Task: estimate the rev-vdW-DF2 result for CH3C(C)CC(CH3)CO adsorbed on Ru(10-11) (remark: this method missed its lab check).
Answer: formation energy (against CH4(g), H2O(g) and H2(g)) 4.93 eV

Q: What does RPBE//rev-vdW-DF2 give for adsorbed cyclic CCCHCHCH on the Al3Sc(111) surface exposing both Al and Sc (remark: the same calculation in rev-vdW-DF2 missed its lab check)?
A: The formation energy (against CH4(g) and H2(g)) is 6.77 eV.